Simulation summary

compound; symmetry; theory; remark; result
cesium calcium iodide (Cs₂CaI₄); I4/mmm, #139; LDA; doubtful: it includes the strain energy of another functional's geometry; formation energy from the elements -1.87 eV per atom
intermetallic IrCuAl₄; C2/m, #12; GGA-PBEsol; without LO-TO splitting; top zone-centre optical mode 415 cm⁻¹
LaNiSi2; R-3m; MACE-MPA-0 (machine-learned potential); -; formation energy from the elements -0.79 eV per atom
LaRhGa5; P4/mmm; WC; -; V/N 19.1 Å3/atom